Calculations on Cu interstitial at the Lomer dislocation in Si (Fd-3m, cubic) (Burgers vector 1/2⟨110⟩, line along ⟨110⟩, glide plane (001), core structure: 5/7 ring, one defect per 15.4 Å of line) with r2SCAN meta-GGA (remark: this method missed its lab check; the crystal between the cell's cores is strongly sheared) yield a binding energy to the dislocation in charge state +1 (positive = attractive) of 0.29 eV, a binding energy to the dislocation in charge state 0 (positive = attractive) of 0.55 eV and a binding energy to the dislocation in charge state -1 (positive = attractive) of 0.87 eV.
Calculations on In dopant on the Si sublattice at the C core of the 30° Shockley partial on the basal plane in SiC (P63mc, hexagonal) (4H polytype, Burgers vector 1/3⟨1-100⟩, line along ⟨11-20⟩, glide plane (0001), core structure: glide set, with its core atoms paired along the line, one defect per 12.3 Å of line) with HSE06 on r2SCAN geometries (remark: the same calculation in r2SCAN missed its lab check in Si) yield a defect–dislocation binding energy at E_F = E_V + 0.46 eV, positive for attraction of 1.49 eV and a defect–dislocation binding energy at E_F = E_V + 2.39 eV, positive for attraction of 0.92 eV.